Calculated properties

With r2SCAN+rVV10, we obtain for trigonal TlYBeBr7 in P-3 a ρ of 4.74 g cm⁻³, an energy relative to the most stable decomposition products of 51 meV/atom and an E_coh of 3.46 eV per atom.
With PBE, we obtain for tetragonal TbOCl (terbium oxychloride) in P4/nmm a ρ of 6.70 g cm⁻³ and an energy relative to the most stable decomposition products of 33 meV/atom.
With r2SCAN, we obtain for tetragonal NaMn2AsS in I4mm a ρ of 3.71 g cm⁻³, an energy relative to the most stable decomposition products of 39 meV/atom and an E_coh of 3.49 eV per atom.
Calculations on rhombohedral GdThN2 in R-3m with r2SCAN yield a ρ of 10.56 g cm⁻³, an energy relative to the most stable decomposition products of 7 meV/atom, an E_coh of 6.64 eV per atom and a total density of states (TDOS) at E_F of 0.27 per eV per atom.
Calculations on GdCrO3 in Pnma with PBE yield a ρ of 7.55 g cm⁻³, an energy relative to the most stable decomposition products of -38 meV/atom and an E_coh of 6.19 eV per atom. When it is measured, the density is 7.662 g/cm³ (perovskite, from unit-cell volume).
With r2SCAN, we obtain for TiCrH4 in I41/amd a ρ of 4.19 g cm⁻³, an energy relative to the most stable decomposition products of 6 meV/atom, an E_coh of 3.19 eV per atom and a total density of states (TDOS) at E_F of 0.27 per eV per atom.
Calculations on B2O3 in P212121 with r2SCAN yield a ρ of 2.09 g cm⁻³, an energy relative to the most stable decomposition products of 71 meV/atom and an E_coh of 6.65 eV per atom. In the lab, B2O3 (amorphous) shows a density of 1.844 g/cm³ (291 to 298 K). In the lab, B2O3 (phase not stated) shows a cohesive energy of 3145.7 kJ/mol, or 6.5206 eV per atom (298 K, enthalpy of atomisation at 298.15 K).
With r2SCAN+rVV10, we obtain for trigonal Cr3SeI7 in P3m1 a ρ of 5.42 g cm⁻³, an energy relative to the most stable decomposition products of 31 meV/atom and an E_coh of 2.83 eV per atom.
With r2SCAN, we obtain for monoclinic Sr2ZnTeO6 in P21/c a ρ of 6.13 g cm⁻³, an energy relative to the most stable decomposition products of 6 meV/atom and an E_coh of 4.67 eV per atom.
With r2SCAN, we obtain for triclinic Al2Si3O8F2 in P1 a ρ of 2.86 g cm⁻³, an energy relative to the most stable decomposition products of 36 meV/atom and an E_coh of 6.27 eV per atom.
With r2SCAN+U, we obtain for monoclinic CaFeO2Cl in C2/m a ρ of 3.33 g cm⁻³ and an energy relative to the most stable decomposition products of -18 meV/atom.
With r2SCAN, we obtain for monoclinic Lu2HgF8 in Cm a ρ of 8.53 g cm⁻³, an energy relative to the most stable decomposition products of 46 meV/atom and an E_coh of 5.06 eV per atom.
Calculations on monoclinic CoRhSi2 in P21 with r2SCAN yield a ρ of 7.68 g cm⁻³, an energy relative to the most stable decomposition products of 67 meV/atom, an E_coh of 5.47 eV per atom and a total density of states (TDOS) at E_F of 0.14 per eV per atom.
Calculations on hexagonal NbBe4B in P-6m2 (NM calculation) with r2SCAN yield a ρ of 4.36 g cm⁻³, an E_coh of 4.84 eV per atom and a total density of states (TDOS) at E_F of 0.18 per eV per atom.
Calculations on orthorhombic Rb4ZnBi2 in C2221 with r2SCAN+rVV10 yield a ρ of 4.43 g cm⁻³, an energy relative to the most stable decomposition products of -41 meV/atom and an E_coh of 1.91 eV per atom.
With r2SCAN, we obtain for triclinic AcBC2N2 in P-1 a ρ of 5.12 g cm⁻³, an energy relative to the most stable decomposition products of 368 meV/atom and an E_coh of 6.38 eV per atom.